{"formula": "wurtzite beryllia", "case": "vacancy–vacancy defect pair (V(Be)–V(Be))", "xc": "PBE0", "remark": "v_Be–v_Be can rearrange into a lower defect", "binding energy for V(Be)^0 + V(Be)^0 ⇌ (V(Be)–V(Be))^0 (energy released on pairing) [eV]": 0.78, "binding energy for V(Be)^-1 + V(Be)^0 ⇌ (V(Be)–V(Be))^-1 (energy released on pairing) [eV]": 0.73, "binding energy for V(Be)^-1 + V(Be)^-1 ⇌ (V(Be)–V(Be))^-2 (energy released on pairing) [eV]": 0.09}
{"formula": "(20-1) Se3 Sn2 Te1 surface", "sg": "Pm, No. 6", "case": "terminated by Se over Te and, on the other side, terminated by Sn over Se, Se, Sn and Te", "xc": "r2SCAN+rVV10", "mean surface excess energy per unit area [J m-2]": 0.43, "average isotropic surface stress (positive = tensile) [N/m]": 0.4}
{"formula": "X1 phase YSO", "case": "Al substitutional on Si", "xc": "r2SCAN with HSE06 band edges", "remark": "further charges may be stable", "number of unpaired spins in charge state 0": 1, "number of unpaired spins in charge state -1": 0.00}
{"formula": "(001) Au2 Ca1 Si2 surface", "sg": "I4/mmm, No. 139", "case": "terminated by Ca over Si", "xc": "r²SCAN", "vacuum work function [eV]": 2.60}
{"formula": "4H-SiC", "sg": "P63mc", "case": "F on C's site next to Mg on Si's site", "xc": "HSE", "total magnetic moment in charge state +1 [μB]": 0, "total magnetic moment in charge state -1 [μB]": 0}
{"formula": "(110) La1 Mn1 O1 Sb1 surface", "sg": "P4/nmm, No. 129", "case": "terminated by a half-occupied layer of MnO over LaSb, from the bulk band edges", "xc": "HSE", "electron affinity [eV]": 2.83}
{"formula": "(001) Ba3 Mo4 O16 Sr1 surface", "sg": "P1, No. 1", "case": "terminated by Sr over O, from the bulk band edges", "xc": "r²SCAN", "electron affinity [eV]": 1.88}
{"formula": "β-silicon nitride", "case": "Al substitutional on Si", "xc": "HSE", "remark": "further charges may be stable", "trap level E_t − E_v (0/-1) [eV]": 0.65, "trap depth E_c − E_t (0/-1) [eV]": 5.12}